Simulation summary

aqueous HCl + As(OH)2(OAs(OH)2) reaction that gives AsCl(OH)2 + As(OH)3, purely implicit solvation in pure water, undissociated molecules at 1 M by ωB97M-V/SMD//B3LYP-D4 (remark: checked against only a few measurements) → ΔG at 25 °C -36.0 kJ mol⁻¹, reaction energy (electronic, no ZPE or thermal corrections) -22.0 kJ mol⁻¹
indium zinc oxide (amorphous, 1 In per 5 Zn), Zn atom (bonded to 4 O; 3.83 Å from the defect) at an O vacancy (charge +2; the missing O was bonded to 4 Zn; nearest metals Zn at 2.1 Å, Zn at 2.5 Å, Zn at 2.6 Å, Zn at 2.7 Å and Zn at 3.7 Å) by HSE06 on r²SCAN geometries (remark: such values missed their lab check; a learned potential made the glass; includes a lasting rearrangement of the glass) → ⁶⁷Zn quadrupole coupling C_Q (eQV_zz/h) -18.7 MHz
gas-phase reaction TaF4(NEt2) → TaF3(NEt2) + F by a collision-limit estimate on ωB97M(2)//PBE0-D3(BJ) (remark: not checked against measurements) → log10 k∞ (s⁻¹), upper bound, 200 °C -46.7, log10 k∞ (s⁻¹), upper bound, 300 °C -35.5, log10 k∞ (s⁻¹), upper bound, 400 °C -27.6
a-Si3N4 with coverages of 4.3 nm⁻² for F and 4.3 nm⁻² for NH, etch step (*N)SiF3 + H(g) → *NH + SiF3(g) (H• breaking the last Si-N back bond, from the N side; once the site has reacted with 2 HF), at a site with one Si that starts bonded to F at 1.57, F at 1.58, F at 1.58 and N at 1.67 Å, whose 1.67 Å bond breaks, 1.16 nm² cell by RPBE//r²SCAN+rVV10 (remark: not checked against measurements; one patch of a glass that a learned potential made; one site of one small amorphous model; the surface is metastable, as it has a lower form) → E_ads = E(surface + reactant) − E(surface) − E(reactant) 0.09 eV
amorphous In-Ga-Zn oxide (In:Ga:Zn = 2:1:2), O atom (bonded to 1 In, 1 Ga and 1 Zn; 3.71 Å from the defect) at an O vacancy (charge 0; the missing O was bonded to 3 In; nearest metals In at 1.8 Å, In at 1.9 Å, In at 2.5 Å, In at 3.2 Å and Zn at 3.5 Å) by r2SCAN meta-GGA (remark: such values missed their lab check; a learned potential made the glass) → ¹⁷O QCC (C_Q) 3.86 MHz, electric field gradient asymmetry parameter 0.71
As-substituted Al3Ta(110) (Al-terminated, one Al → As, site depth 5.3 Å) by rev-vdW-DF2 (remark: this method missed its lab check on pure metals) → energy change on replacing one aluminum atom with arsenic drawn from gaseous AsH3 less 3/2 H2, the removed atom going to solid aluminum 0.04 eV
initially bare Ir(111), after adsorbing 5.2 Cl per nm², 0.76 nm² cell by r²SCAN+rVV10 → avg. Bader charge of Cl(ads) (fcc hollow, bound to 3 Ir) -0.38 e, average Cl-Ir bond length for added Cl at an fcc hollow site bonded to 3 Ir 2.514 angstrom
Zn-doped polar orthorhombic Hf0.5Zr0.5O2 (Pca2₁) with Zn on 3.12% of cation sites and charge-compensating vacancies on 1.56% of O sites, one Zr16Hf15ZnO63 quasi-random supercell as a single-domain (001) film, equibiaxial strain of 0%, Voigt axes set with 1 on the long axis and 3 on the polarization vector counted from the fluorite structure by DFT-LDA (remark: not checked against measurements) → effective d33 of a film clamped by its substrate, along the film normal -3.96 pm/V
C in place of one Ru atom 4.6 Å below the Ru(10-10) surface, C relaxes off the site by rev-vdW-DF2 → vertical position of C above the clean surface's outermost atoms -3.92 angstrom, shift of C from its lattice site 1.58 angstrom, C–Ru nearest-neighbour distance 1.98 angstrom, Bader charge on C -0.67 e, largest shift in a host atom's position 0.10 angstrom
non-crystalline SiO2 with 4.1 surface OH groups per square nanometer, reaction O-[C6H15Si]* + Ru(EtCp)2 → O-Ru(EtCp)* + [C6H15Si]EtCp (Ru(EtCp)2 = bis(ethylcyclopentadienyl)ruthenium) at a full inhibitor layer of butyl(dimethylamino)dimethylsilane (bound by SiMe2(nBu)(NMe2) + H* → SiC6H15* + C2H7N; 2.1 per nm²), less one molecule per cell,, 1.45 nm² surface unit cell by HSE06-D3(BJ)//r²SCAN+rVV10 (remark: not checked against measurements; one patch of a glass that a learned potential made; the slab has a lower form) → final-state energy with products adsorbed, relative to reactants at infinite separation 2.57 eV, overall reaction energy, separated reactants to separated products 3.57 eV
gas-phase dissociative electron attachment e⁻ + VO(OMe)2 → VO(OMe)⁻ + OCH3 by CCSD(T)//ωB97X-D3(BJ) (remark: not checked against measurements; some of this molecule's thresholds have a large triples correction) → 0 K thermochemical limit for the reaction 3.33 eV
amorphous In-Ga oxide (In:Ga = 1:1), In atom (bonded to 5 O at 2.05 to 2.25 Å), defect-free, quenched sample 1 by r2SCAN meta-GGA (remark: such values missed their lab check, which had only other elements; a learned potential made the glass) → C_Q(¹¹⁵In) 343 MHz, electric field gradient asymmetry parameter 0.58